Calculated properties

| Crystal | Case | Theory | Remark | Result |
|---|---|---|---|---|
| interstitially incorporated In in amorphous Ru37Ta37N26 | relaxed from the largest voids, mean over sites | r²SCAN | a learned potential made the glass | QB(In), relaxed site 0.17 e; Bader volume of In at rest 18.3 Å³; local magnetic moment of In in the relaxed position 0 Bohr magnetons; minimum interatomic distance to In at its resting site 2.53 Å |
| bare Ir(111) | band of the symmetric C-H stretch of CH3 bonded to Si (3 modes per cell) at the reacting site after the step SiHMe3 → SiMe3* + H*, 1.0 nm² cell | rev-vdW-DF2 | the product may have lower forms | bond length averaged over the stretching bonds 1.105 Å |
| α-cristobalite SiO2(101) with 4.9 single silanols per nm² | etch step (*O)3SiF + HF(g) → (*O)2SiF2 + *OH (HF breaking the Si-O back bond; biaxially strained by -4%), 1.50 nm² cell | HSE06-D3(BJ)//r²SCAN+rVV10 | not checked against measurements | reactant adsorption energy (negative if bound) -0.64 eV; energy of the product state with respect to the non-interacting reactants 0.30 eV; ΔEr for the best of the sites examined (separated reactants to product) -0.36 eV |
| the gas-phase oxidative addition RhCp + PH3 → RhH(PH2)Cp | - | r²SCAN-D4//ωB97X-D3(BJ) | the same calculation in ωB97M-V missed its lab check on activation energies; one step's saddle wasn't found in DFT | H(TS) − H(separated reactants) at 298 K for triplet step 2 of 2 -168.6 kJ mol⁻¹ |